Computed values

PBEsol ΔSCF on r2SCAN+rVV10 geometries gives a surface Al atom (bonded to 4 O, and to Cl of the adsorbate; 1.0 Å below the adsorbate-free surface's top heavy atom) beside intact adsorbed HfCl4 on pristine surface of amorphous Al2O3 (at a coverage of 0.90/nm²) (remark: its lab check passed, but had no case like this; one small patch, and a learned potential made the glass; at best metastable, as a reacted form is lower) a core-level Al 2p3/2 binding-energy shift (relative to the substrate's own line) of 0.51 eV.